{"compound": "RuMgSr2Si2", "space_group": "P4/nmm, #129", "method": "r2SCAN", "V/N [Å³/atom]": 23.9}
{"compound": "ZnBa2O2F2", "space_group": "Cmce, #64", "method": "r2SCAN", "modulus of elasticity in shear [GPa]": 34, "modulus of elasticity in tension [GPa]": 87}
{"compound": "Hg2Al2S5", "space_group": "C2", "method": "r2SCAN", "enthalpy of formation [eV/atom]": -0.81}
{"compound": "AlIn2AuAs2Te2", "space_group": "P-4m2, #115", "method": "r2SCAN+rVV10", "V/N [Å³/atom]": 28.9}
{"compound": "Ga3Cu12Rh(001) surface", "space_group": "P4/mmm, #123", "method": "RPBE", "E_ad of H using RPBE [eV]": 0.16, "CH3 adsorption energy (RPBE) [eV]": 0.61, "relative adsorption energy E_ad(H) − E_ad(CH3) at the RPBE level [eV]": -0.46}
{"compound": "CaLaAlTiO6", "space_group": "R3", "method": "r2SCAN", "V/N [Å³/atom]": 11.1}
{"compound": "AuCoO2", "space_group": "P6_3/mmc, #194", "method": "r2SCAN", "density ρ [g cm⁻³]": 10.92, "energy above the convex hull of competing phases [meV atom⁻¹]": -69, "cohesive energy [eV/atom]": 4.38}
{"compound": "Pt8V(211) surface", "space_group": "I4/mmm, #139", "method": "r2SCAN", "work function Φ [eV]": 5.08}
{"compound": "BeHg3Se4", "space_group": "I-42m, #121", "method": "r2SCAN+rVV10", "modulus of elasticity in shear [GPa]": 19, "modulus of elasticity in tension [GPa]": 50}
{"compound": "Ir2TcW", "space_group": "Ama2, #40", "method": "r2SCAN", "√⟨v_F²⟩ [10⁵ m/s]": 4.25, "intraband plasma frequency for a-axis polarisation [eV]": 4.37, "unscreened plasma frequency along b [eV]": 3.64, "plasma frequency for light polarized along c [eV]": 3.79}
{"compound": "Au3Mg", "space_group": "I4/mmm, #139", "method": "r2SCAN", "bulk elastic modulus [GPa]": 126}
{"compound": "CuGeSi3As3", "space_group": "Pmn2_1, #31", "method": "r2SCAN", "enthalpy of formation [eV/atom]": -0.02}
{"compound": "Ni2Si(210) surface", "space_group": "Pnma, #62", "system": "nonmagnetic calculation", "method": "r2SCAN", "E_surf [J/m²]": 1.88}
{"compound": "AgCd11Zn4Te15Br", "space_group": "Cm", "system": "no spin", "method": "HSEsol", "density ρ [g cm⁻³]": 5.77}
{"compound": "RuInO4", "space_group": "P2_1/c, #14", "method": "r2SCAN", "highest magnetic moment on any atom [μ_B]": 1.43, "spontaneous magnetization [T]": 0.00, "energy gain of the FM state over the most stable alternative spin configuration [meV per magnetic atom]": -129}
{"compound": "BaAgScTe3", "space_group": "Cmcm", "method": "r2SCAN+rVV10", "bulk elastic modulus [GPa]": 43}